Formula & Space group & System & Theory & Remark & Result \\
\hline
GaAsSb (Sb fraction 0.9375)–AlAs heterointerface (substrate: In$_{0.495}$Ga$_{0.505}$As(110)) & - & - & HSE06 with spin–orbit coupling & - & conduction band step from GaAs$_{0.0625}$Sb$_{0.9375}$ to AlAs 0.0760 eV; valence band step from AlAs to GaAs$_{0.0625}$Sb$_{0.9375}$ 1.36 eV; computed band gap of GaAs$_{0.0625}$Sb$_{0.9375}$ 0.388 eV; computed band gap of AlAs 1.82 eV \\
film of BeTe(110) (F$\bar{4}$3m) on GaN(11$\bar{2}$0) (P6$_3$mc) & - & - & r2SCAN+rVV10 with HSE06 band edges & - & valence band step from GaN to BeTe 1.75 eV; conduction band step from GaN to BeTe 0.930 eV \\
SnInTe$_2$ & P4/mmm, #123 & (114)-oriented surface & r2SCAN meta-GGA & - & surface energy γ 0.24 J/m^2 \\
C(0001) (P6$_3$/mmc)/MgCl$_2$(0001) (P$\bar{3}$m1) & - & - & r2SCAN+rVV10 with HSE06 band edges & this method failed a lab check: a barrier's change between two metals on one substrate & electron barrier height 2.29 eV; hole barrier height 4.71 eV \\
Hf/InAs(110) interface & - & - & r2SCAN meta-GGA & - & interfacial energy -0.347 J/m^2 \\
Im-3m K(100) on Fm-3m LiCl(100) & - & - & r2SCAN+rVV10 with HSE06 band edges & this method failed a lab check: a barrier's change between two metals on one substrate & electron barrier height 1.74 eV; hole barrier height 6.16 eV \\
Fm-3m TiC(100) on F-43m ZnS(110) & - & - & r2SCAN+rVV10 & - & d$_{min}$ (film–substrate) 2.21 Å; interface dipole Δ -0.753 eV \\
film of Cu$_3$Al(001) (Pmmn) on AlN(11$\bar{2}$0) (P6$_3$mc), lattice match 2 & - & - & r2SCAN+rVV10 & this method failed a lab check: work of separation & ideal work of separation 1.68 J/m^2 \\